Formula, Space group, Case, Theory, C–C distance for the most elongated C–C neighbor pair under 17.5% shear strain [Å], C–C distance for the most elongated C–C neighbor pair under 21% shear strain [Å], C–C distance for the most elongated C–C neighbor pair under 24.5% shear strain [Å], C–C distance for the most elongated C–C neighbor pair under 26.2% shear strain [Å], C–C distance for the most elongated C–C neighbor pair under 27.1% shear strain [Å], C–C distance for the most elongated C–C neighbor pair under 27.6% shear strain [Å]
C, Fd-3m, "under (111)[-1-12] shear, all other stress components relaxed", r2SCAN, 1.586, 1.611, 1.648, 1.680, 1.698, 1.710